DFT results

| formula | space group | system | functional | remark | work function [eV] |
|---|---|---|---|---|---|
| Fe₂RhAu (100) surface | I4/mmm, #139 | thickness t = 5.7 Å | MS-B86bl | - | 4.63 |
| ZnHfN₂ (101̄0) surface | R3̄m, #166 | thickness t = 9.5 Å | r2SCAN | - | 4.58 |
| AlB2 | - | (11-20) film, about 8 Å thick, with Zr for the outermost Al | PBEsol | - | 3.87 |
| Sc₅SiS₄ (110) surface | I4/m, #87 | thickness t = 5.8 Å | LDA | - | 3.14 |
| La2AgSn2 | P4/mbm | (100) surface, 7.6 Å film | PBEsol | - | 2.94 |
| Cd₂SeTe (100) surface | P4/nmm, #129 | thickness t = 6.3 Å | PBEsol | - | 4.88 |
| Fe₇GaAl₄ (101̄0) surface | P3̄m1, #164 | thickness t = 10.5 Å | HISS | doubtful | 4.31 |
| Y₃NiIn₅ (101̄0) surface | P6̄2m, #189 | thickness t = 12.8 Å | HSEsol | doubtful | 3.74 |